First-principles data

At the HSE level, V_As with 2 F added near the interface of Al2O3 on As-terminated In0.5Ga0.5As(001) (1.1 Å into the In0.5Ga0.5As from its upper (001) interface with Al2O3, arsenic-terminated (interface 1)) (remark: one site in one model; one charge is only metastable; this method missed its lab check) shows a transition level above valence band of In0.5Ga0.5As (+1/0) of 1.02 eV, a transition level above valence band of In0.5Ga0.5As (+1/-1) of 0.83 eV and a transition level above valence band of In0.5Ga0.5As (0/-1) of 0.63 eV.